crystal  symmetry  functional  remark  top zone-centre optical mode [cm⁻¹]
Sn3Se2Te  P-3m1  rev-vdW-DF2  without LO-TO splitting  148